trigonal Ta2MoSe4Te2 in P3m1, neutral vacancy on the tantalum sublattice (site 1 of 2), 36-atom cell, from the pure elements
functional: MACE-MPA-0 (machine-learned potential)
remark: doubtful: it includes the strain energy of another functional's geometry
formation energy: 3.7 eV

V3Zn2N in P4132, (001) surface, 6.5 Å film
functional: AM05
remark: doubtful: it includes the strain energy of another functional's geometry
surface energy: 3.3 J/m2

Ba2NH in P-3m1
functional: HSE06
calculated band gap: 2.4 eV

rhombohedral SbScO3 in R3m
functional: LDA
calculated band gap: 3.4 eV

cubic Ba2OsInO6 in Fm-3m
functional: GAM
remark: not the ground state
calculated widest gap near the Fermi level: 0.665 eV
calculated gap between filled and empty levels: 0.665 eV

tetragonal PtRhNiAl3 in I4/mmm
functional: r²SCAN
remark: doubtful: the cell and its end members may not have kept one structure
energy of mixing from Rh2NiAl3 and Pt2NiAl3 in the P4/mmm structure: -4.893 meV/atom

monoclinic CuIrS2 in P21/m, neutral iridium-on-sulfur antisite (site 2 of 2), 32-atom cell, from the pure elements
functional: PET-OMat-S (machine-learned potential)
formation energy: 3.6 eV

rhombohedral Po, (10-10)-oriented surface, 12.4 Å film
functional: GGA-PBEsol
density of states within about 0.2 eV of the Fermi level: 0.349 states/eV per atom